DFT-HSE06 run on Zn2V3O8 (No. 96) (remark: the magnetic order is undecided) finished: net spin moment = 0.2 μB per atom
DFT-r2SCAN run on CaZrO2 (P63/mmc) finished: net spin moment = 0.0 μB per atom
DFT-r2SCAN run on V3Fe5Zn2 (No. 65) finished: net spin moment = 0.0 μB per atom
DFT-r2SCAN run on Ba4Hf3Ta8O23 (No. 164) finished: net spin moment = 0.0 μB per atom
DFT-r2SCAN run on TaMo2GaB4 (No. 47) finished: net spin moment = 0.0 μB per atom
r2SCAN+U+rVV10 run on TiCO3 (R-3c) finished: net spin moment = 0.0 μB per atom
DFT-r2SCAN run on elpasolite K2NaAlH6 finished: net spin moment = 0.0 μB per atom
DFT-r2SCAN run on Eu3Dy2Si3 (No. 123) (remark: 4f moments left out; the magnetic order is undecided) finished: net spin moment = 0.0 μB per atom